DFT results

formula, space group, method, result
ordered PtSi0.5Ge1.5, "Pm, monoclinic", r²SCAN, mean interatomic distance between germanium and its 4 nearest neighbouring atoms 2.529 Å; mean interatomic distance between silicon and its 4 nearest neighbouring atoms 2.440 Å
Ba2 Ge1 Te4, "P2_1/m, monoclinic", HSE06, mean interatomic distance between germanium and its 4 nearest neighbouring atoms 2.574 Å
ordered BaPdSi0.5Ge2.5, "Amm2, orthorhombic", GGA-PBEsol, mean interatomic distance between germanium and its 4 nearest neighbouring atoms 2.622 Å
ordered K1.5Rb0.5GeAs2, "Cm, monoclinic", HSE06, mean interatomic distance between germanium and its 4 nearest neighbouring atoms 2.460 Å
Sr2Ni4SiGe3, Amm2, r²SCAN, mean interatomic distance between germanium and its 4 nearest neighbouring atoms 2.360 Å
Ge1 K6 Pb1 Se6, "Cm, monoclinic", r²SCAN, mean interatomic distance between germanium and its 4 nearest neighbouring atoms 2.433 Å; mean interatomic distance between lead and its 4 nearest neighbouring atoms 2.663 Å
thortveitite-type scandium pyrogermanate, -, r²SCAN, mean interatomic distance between germanium and its 4 nearest neighbouring atoms 1.751 Å
ordered SrNiRuSi0.5Ge1.5, "C2, monoclinic", r²SCAN, mean interatomic distance between germanium and its 4 nearest neighbouring atoms 2.406 Å; mean interatomic distance between silicon and its 4 nearest neighbouring atoms 2.313 Å
ordered Sn0.5Ge0.125Si0.375, "Cm, monoclinic", r²SCAN, mean interatomic distance between germanium and its 4 nearest neighbouring atoms 2.641 Å; mean interatomic distance between tin and its 4 nearest neighbouring atoms 2.617 Å
Zn8SnGe3O16, Cm, HSE06, mean interatomic distance between germanium and its 4 nearest neighbouring atoms 1.774 Å; mean interatomic distance between tin and its 4 nearest neighbouring atoms 1.950 Å
Ge1 P6 Si2 Zn3, "C2, monoclinic", HSE06, mean interatomic distance between germanium and its 4 nearest neighbouring atoms 2.357 Å; mean interatomic distance between silicon and its 4 nearest neighbouring atoms 2.278 Å